DFT results

[rev-vdW-DF2] Ni(CH2CHCH2)Cp adsorbed on Ni-terminated δ-Ni2Si(100) (axes b < a < c) precovered with 22.9 Ni per nm², 1.05 nm² cell: adsorbate net charge from Bader charge analysis = -0.62 e, Δφ on adsorption = -0.98 eV, upper end of the adsorbate's harmonic vibrational spectrum = 3059 1/cm